gas-phase protolysis Cu(iPr-amd) + HN(CH3)2 → Cu(N(CH3)2) + HiPr-amd, HiPr-amd: N,N'-diisopropylacetamidine, iPr-amd: N,N'-diisopropylacetamidinate by transition-state theory with Eckart tunneling on r2SCAN-D4//ωB97X-D3(BJ) (remark: the same calculation in ωB97M-V missed its lab check on rates; in ωB97M-V at 300 °C it's limited by the products' separation, so only an upper bound; overstated, as the saddle lies below the reactants; the pair may be trapped as a complex) → log₁₀[k∞(100 °C)/(cm³ molec⁻¹ s⁻¹)] -18.2, log₁₀[k∞(200 °C)/(cm³ molec⁻¹ s⁻¹)] -16.1, log₁₀[k∞(300 °C)/(cm³ molec⁻¹ s⁻¹)] -14.7, log₁₀[k∞(400 °C)/(cm³ molec⁻¹ s⁻¹)] -13.7
the gas-phase protolysis SiHCl3 + CH3CH2OH → SiCl3OCH2CH3 + H2 by transition-state theory with Eckart tunneling on PW6B95-D3(BJ)//ωB97X-D3(BJ) (remark: the same calculation in ωB97M-V missed its lab check on rates) → log₁₀[k∞(100 °C)/(cm³ molec⁻¹ s⁻¹)] -29.9, log₁₀[k∞(200 °C)/(cm³ molec⁻¹ s⁻¹)] -26.8, log₁₀[k∞(300 °C)/(cm³ molec⁻¹ s⁻¹)] -24.8, log₁₀[k∞(400 °C)/(cm³ molec⁻¹ s⁻¹)] -23.3
Al(N(CH3)2)3 + H → Al(CH3NCH2)(N(CH3)2)2 + H2 (gas-phase abstraction) by transition-state theory with Eckart tunneling on PW6B95-D3(BJ)//ωB97X-D3(BJ) → log₁₀[k∞(100 °C)/(cm³ molec⁻¹ s⁻¹)] -10.6, log₁₀[k∞(200 °C)/(cm³ molec⁻¹ s⁻¹)] -10.4, log₁₀[k∞(300 °C)/(cm³ molec⁻¹ s⁻¹)] -10.3, log₁₀[k∞(400 °C)/(cm³ molec⁻¹ s⁻¹)] -10.2
gas-phase ligand-exchange reaction Al(CH3)2Cl + TiCl4 → Al(CH3)Cl2 + Ti(CH3)Cl3 by transition-state theory with Eckart tunneling on r2SCAN-D4//ωB97X-D3(BJ) (remark: not checked against measurements; part of the path wasn't followed, so the barrier may be higher; overstated, as the saddle lies below the reactants) → log₁₀[k∞(100 °C)/(cm³ molec⁻¹ s⁻¹)] -16.1, log₁₀[k∞(200 °C)/(cm³ molec⁻¹ s⁻¹)] -15.8, log₁₀[k∞(300 °C)/(cm³ molec⁻¹ s⁻¹)] -15.6, log₁₀[k∞(400 °C)/(cm³ molec⁻¹ s⁻¹)] -15.4
gas-phase ligand-exchange reaction WOF4 + BCl3 → WOClF3 + BCl2F by transition-state theory with Eckart tunneling on ωB97M-V//ωB97X-D3(BJ) (remark: not checked against measurements) → log₁₀[k∞(100 °C)/(cm³ molec⁻¹ s⁻¹)] -17.1, log₁₀[k∞(200 °C)/(cm³ molec⁻¹ s⁻¹)] -16.5, log₁₀[k∞(300 °C)/(cm³ molec⁻¹ s⁻¹)] -16.2, log₁₀[k∞(400 °C)/(cm³ molec⁻¹ s⁻¹)] -15.9
gas-phase reaction RhCp(CO)2 + PH3 = Rh(PH2)(CO)2 + CpH by transition-state theory with Eckart tunneling on PW6B95-D3(BJ)//ωB97X-D3(BJ) (remark: the same calculation in ωB97M-V missed its lab check on rates) → log₁₀[k∞(100 °C)/(cm³ molec⁻¹ s⁻¹)] -28.2, log₁₀[k∞(200 °C)/(cm³ molec⁻¹ s⁻¹)] -25.1, log₁₀[k∞(300 °C)/(cm³ molec⁻¹ s⁻¹)] -23.1, log₁₀[k∞(400 °C)/(cm³ molec⁻¹ s⁻¹)] -21.7
gas-phase ligand exchange between Mo(CH2CHCH2)4 and SiH3N(CH3)2 to give Mo(CH2CHCH2)3(N(CH3)2) and SiH3CH2CHCH2 by transition-state theory with Eckart tunneling on ωB97M-V//ωB97X-D3(BJ) (remark: not checked against measurements; part of the path wasn't followed, so the barrier may be higher) → log₁₀[k∞(100 °C)/(cm³ molec⁻¹ s⁻¹)] -44.3, log₁₀[k∞(200 °C)/(cm³ molec⁻¹ s⁻¹)] -38.3, log₁₀[k∞(300 °C)/(cm³ molec⁻¹ s⁻¹)] -34.4, log₁₀[k∞(400 °C)/(cm³ molec⁻¹ s⁻¹)] -31.6
gas-phase protolysis TiCp(OH)Cl2 + H2O → TiCp(OH)2Cl + HCl by transition-state theory with Eckart tunneling on PBE0-D3(BJ)//ωB97X-D3(BJ) (remark: the same calculation in ωB97M-V missed its lab check on rates) → log₁₀[k∞(100 °C)/(cm³ molec⁻¹ s⁻¹)] -18.7, log₁₀[k∞(200 °C)/(cm³ molec⁻¹ s⁻¹)] -17.8, log₁₀[k∞(300 °C)/(cm³ molec⁻¹ s⁻¹)] -17.2, log₁₀[k∞(400 °C)/(cm³ molec⁻¹ s⁻¹)] -16.7
gas-phase methyl/chloride exchange between (CH3C5H4)Pt(CH3)3 and SiCl4, forming (CH3C5H4)Pt(CH3)2Cl and SiCl3CH3 by transition-state theory with Eckart tunneling on r2SCAN-D4//ωB97X-D3(BJ) (remark: not checked against measurements; part of the path wasn't followed, so the barrier may be higher) → log₁₀[k∞(100 °C)/(cm³ molec⁻¹ s⁻¹)] -39.4, log₁₀[k∞(200 °C)/(cm³ molec⁻¹ s⁻¹)] -34.4, log₁₀[k∞(300 °C)/(cm³ molec⁻¹ s⁻¹)] -31.1, log₁₀[k∞(400 °C)/(cm³ molec⁻¹ s⁻¹)] -28.7
gas-phase abstraction Rh(Me-amd)(CO)2 + O → Rh(CH3NC(CH3)NCH2)(CO)2 + OH, Me-amd: N,N'-dimethylacetamidinate by transition-state theory with Eckart tunneling on PW6B95-D3(BJ)//ωB97X-D3(BJ) (remark: not checked against measurements; in ωB97M-V at 300 °C it's limited by collisions, so only an upper bound; overstated, as the saddle lies below the reactants; the pair may be trapped as a complex) → log₁₀[k∞(100 °C)/(cm³ molec⁻¹ s⁻¹)] -9.2, log₁₀[k∞(200 °C)/(cm³ molec⁻¹ s⁻¹)] -9.2, log₁₀[k∞(300 °C)/(cm³ molec⁻¹ s⁻¹)] -9.2, log₁₀[k∞(400 °C)/(cm³ molec⁻¹ s⁻¹)] -9.3
the gas-phase reaction Ru(acac)2(CO) + C6H5OH → RuH(OC6H5)(acac)2(CO), second reactant: a molecular model of a phenolic hydroxyl; surface modeled: an oxidised carbon mask, or a resist; acac: acetylacetonate by transition-state theory with Eckart tunneling on PBE0-D3(BJ)//ωB97X-D3(BJ) (remark: not checked against measurements; in ωB97M-V at 300 °C it's limited by the product's own Gibbs energy, so only an upper bound; a species has a lower, rearranged form; needs a change of spin, so may be far slower; a path in another spin may be far faster; the path may end in a higher isomer of the product; a species is a high-lying triplet, not what would really form) → log10 of the high-pressure rate constant k∞ (cm³ molecule⁻¹ s⁻¹) on the singlet potential energy surface at T = 100 °C -40.5, log10 of the high-pressure rate constant k∞ (cm³ molecule⁻¹ s⁻¹) on the singlet potential energy surface at T = 200 °C -34.9, log10 of the high-pressure rate constant k∞ (cm³ molecule⁻¹ s⁻¹) on the singlet potential energy surface at T = 300 °C -31.2, log10 of the high-pressure rate constant k∞ (cm³ molecule⁻¹ s⁻¹) on the singlet potential energy surface at T = 400 °C -28.6
gas-phase reaction Hf(MeCp)2(CH3)2 + Si(O)(OSiH3)2 → Hf(OSi(OSiH3)2(cyclo[C(CH3)CHCHCHCH]))(MeCp)(CH3)2, second reactant: a molecular model of a silanone, which is an Si=O; surface modeled: silica by transition-state theory with Eckart tunneling on PW6B95-D3(BJ)//ωB97X-D3(BJ) (remark: not checked against measurements; a lower saddle may exist) → log₁₀[k∞(100 °C)/(cm³ molec⁻¹ s⁻¹)] -18.8, log₁₀[k∞(200 °C)/(cm³ molec⁻¹ s⁻¹)] -18.6, log₁₀[k∞(300 °C)/(cm³ molec⁻¹ s⁻¹)] -18.5, log₁₀[k∞(400 °C)/(cm³ molec⁻¹ s⁻¹)] -18.3
gas-phase ligand-exchange reaction SiHCl3 + In(CH3)3 → SiCl3CH3 + InH(CH3)2 by transition-state theory with Eckart tunneling on PBE0-D3(BJ)//ωB97X-D3(BJ) (remark: not checked against measurements) → log₁₀[k∞(100 °C)/(cm³ molec⁻¹ s⁻¹)] -27.4, log₁₀[k∞(200 °C)/(cm³ molec⁻¹ s⁻¹)] -25.0, log₁₀[k∞(300 °C)/(cm³ molec⁻¹ s⁻¹)] -23.3, log₁₀[k∞(400 °C)/(cm³ molec⁻¹ s⁻¹)] -22.2
the gas-phase protolysis NbHF4 + H2 → NbH2F3 + HF by transition-state theory with Eckart tunneling on PBE0-D3(BJ)//ωB97X-D3(BJ) (remark: the same calculation in ωB97M-V missed its lab check on rates) → log₁₀[k∞(100 °C)/(cm³ molec⁻¹ s⁻¹)] -31.6, log₁₀[k∞(200 °C)/(cm³ molec⁻¹ s⁻¹)] -27.4, log₁₀[k∞(300 °C)/(cm³ molec⁻¹ s⁻¹)] -24.7, log₁₀[k∞(400 °C)/(cm³ molec⁻¹ s⁻¹)] -22.7
the gas-phase ligand exchange NbI5 + TiCl4 → NbClI4 + TiCl3I by transition-state theory with Eckart tunneling on ωB97M-V//ωB97X-D3(BJ) (remark: not checked against measurements; overstated, as the saddle lies below the reactants) → log₁₀[k∞(100 °C)/(cm³ molec⁻¹ s⁻¹)] -15.4, log₁₀[k∞(200 °C)/(cm³ molec⁻¹ s⁻¹)] -15.5, log₁₀[k∞(300 °C)/(cm³ molec⁻¹ s⁻¹)] -15.5, log₁₀[k∞(400 °C)/(cm³ molec⁻¹ s⁻¹)] -15.5
gas-phase proton-transfer reaction SiF2I2 + HI → SiFI3 + HF by transition-state theory with Eckart tunneling on r2SCAN-D4//ωB97X-D3(BJ) (remark: the same calculation in ωB97M-V missed its lab check on rates) → log₁₀[k∞(100 °C)/(cm³ molec⁻¹ s⁻¹)] -36.9, log₁₀[k∞(200 °C)/(cm³ molec⁻¹ s⁻¹)] -32.1, log₁₀[k∞(300 °C)/(cm³ molec⁻¹ s⁻¹)] -28.9, log₁₀[k∞(400 °C)/(cm³ molec⁻¹ s⁻¹)] -26.7
gas-phase ligand exchange MoHCp(CO)3 + SiH2Cl2 → MoCpCl(CO)3 + SiH3Cl by transition-state theory with Eckart tunneling on ωB97M-V//ωB97X-D3(BJ) (remark: not checked against measurements; part of the path wasn't followed, so the barrier may be higher) → log₁₀[k∞(100 °C)/(cm³ molec⁻¹ s⁻¹)] -36.7, log₁₀[k∞(200 °C)/(cm³ molec⁻¹ s⁻¹)] -32.1, log₁₀[k∞(300 °C)/(cm³ molec⁻¹ s⁻¹)] -29.1, log₁₀[k∞(400 °C)/(cm³ molec⁻¹ s⁻¹)] -27.0
the gas-phase ligand exchange Ni(acac)2 + SiCl4 → Ni(acac)Cl + SiCl3OC(CH3)(CHC(CH3)(O)), acac: acetylacetonate by transition-state theory with Eckart tunneling on ωB97M-V//ωB97X-D3(BJ) (remark: not checked against measurements; a ground state's spin is unsure; overstated, as the saddle lies below the reactants) → log₁₀[k∞(100 °C)/(cm³ molec⁻¹ s⁻¹)] -16.4, log₁₀[k∞(200 °C)/(cm³ molec⁻¹ s⁻¹)] -16.3, log₁₀[k∞(300 °C)/(cm³ molec⁻¹ s⁻¹)] -16.2, log₁₀[k∞(400 °C)/(cm³ molec⁻¹ s⁻¹)] -16.1
insertion reaction CuI + SiCl2 → Cu(SiCl2I) in the gas phase by transition-state theory with Eckart tunneling on CCSD(T)//ωB97X-D3(BJ) (remark: the same calculation in ωB97M-V missed its lab check on rates; in ωB97M-V at 300 °C it's limited by collisions, so only an upper bound; overstated, as the saddle lies below the reactants; may be far slower at low pressure; its basis overbinds saddles with such heavy atoms, so the barrier is probably too low) → log₁₀[k∞(100 °C)/(cm³ molec⁻¹ s⁻¹)] -9.6, log₁₀[k∞(200 °C)/(cm³ molec⁻¹ s⁻¹)] -9.5, log₁₀[k∞(300 °C)/(cm³ molec⁻¹ s⁻¹)] -9.5, log₁₀[k∞(400 °C)/(cm³ molec⁻¹ s⁻¹)] -9.4
gas-phase proton-transfer reaction WF6 + PH3 → W(PH2)F5 + HF by transition-state theory with Eckart tunneling on PBE0-D3(BJ)//ωB97X-D3(BJ) (remark: the same calculation in ωB97M-V missed its lab check on rates) → log₁₀[k∞(100 °C)/(cm³ molec⁻¹ s⁻¹)] -34.9, log₁₀[k∞(200 °C)/(cm³ molec⁻¹ s⁻¹)] -30.3, log₁₀[k∞(300 °C)/(cm³ molec⁻¹ s⁻¹)] -27.2, log₁₀[k∞(400 °C)/(cm³ molec⁻¹ s⁻¹)] -25.0
gas-phase ligand-exchange reaction ReF6 + Zn(C2H5)2 → Re(C2H5)F5 + Zn(C2H5)F by transition-state theory with Eckart tunneling on ωB97M-V//ωB97X-D3(BJ) (remark: not checked against measurements; strong spin-orbit coupling is left out) → log₁₀[k∞(100 °C)/(cm³ molec⁻¹ s⁻¹)] -21.5, log₁₀[k∞(200 °C)/(cm³ molec⁻¹ s⁻¹)] -20.3, log₁₀[k∞(300 °C)/(cm³ molec⁻¹ s⁻¹)] -19.4, log₁₀[k∞(400 °C)/(cm³ molec⁻¹ s⁻¹)] -18.8
formation of Rh(CH2CHCH2)(SiH2Cl)Cl(CO) from Rh(CH2CHCH2)(CO) and SiH2Cl2 by gas-phase oxidative addition by transition-state theory with Eckart tunneling on CCSD(T)//ωB97X-D3(BJ) (remark: the same calculation in ωB97M-V missed its lab check on rates; part of the path wasn't followed, so the barrier may be higher; a lower saddle may exist; overstated, as the saddle lies below the reactants; may be far slower at low pressure; its basis overbinds saddles with such heavy atoms, so the barrier is probably too low) → log₁₀[k∞(100 °C)/(cm³ molec⁻¹ s⁻¹)] -9.6, log₁₀[k∞(200 °C)/(cm³ molec⁻¹ s⁻¹)] -9.7, log₁₀[k∞(300 °C)/(cm³ molec⁻¹ s⁻¹)] -10.4, log₁₀[k∞(400 °C)/(cm³ molec⁻¹ s⁻¹)] -11.0
gas-phase proton-transfer reaction WHF5 + H2 → WH2F4 + HF by transition-state theory with Eckart tunneling on r2SCAN-D4//ωB97X-D3(BJ) (remark: the same calculation in ωB97M-V missed its lab check on rates) → log₁₀[k∞(100 °C)/(cm³ molec⁻¹ s⁻¹)] -27.2, log₁₀[k∞(200 °C)/(cm³ molec⁻¹ s⁻¹)] -24.1, log₁₀[k∞(300 °C)/(cm³ molec⁻¹ s⁻¹)] -22.0, log₁₀[k∞(400 °C)/(cm³ molec⁻¹ s⁻¹)] -20.6
gas-phase ligand-exchange reaction MoO2Cl2 + BBr3 → MoO2BrCl + BBr2Cl by transition-state theory with Eckart tunneling on ωB97M-V//ωB97X-D3(BJ) (remark: not checked against measurements) → log₁₀[k∞(100 °C)/(cm³ molec⁻¹ s⁻¹)] -19.8, log₁₀[k∞(200 °C)/(cm³ molec⁻¹ s⁻¹)] -18.8, log₁₀[k∞(300 °C)/(cm³ molec⁻¹ s⁻¹)] -18.2, log₁₀[k∞(400 °C)/(cm³ molec⁻¹ s⁻¹)] -17.7